Simulation summary

Within WC, Mg₂Au₃Ag₄ (space group C2/m, monoclinic) (under 20 GPa) is found to have a computed bandgap of 0.00 eV.